Simulation summary

We ran PBEsol on rescaled r2SCAN geometries on the F-F pair (F off-centre on a vacant Ru site) in Ru (P63/mmc) (96-site supercell, 3.73 Å apart, on lattice sites 3.79 Å apart, sharing no host neighbours, each F beside 3 Ru) (remark: the same calculation in r2SCAN missed its lab check on indium's pairs in Cu and Ag; may include binding to the vacancy beside F) and found that its binding energy E_b (positive values indicate an attractive interaction) is 0.005 eV.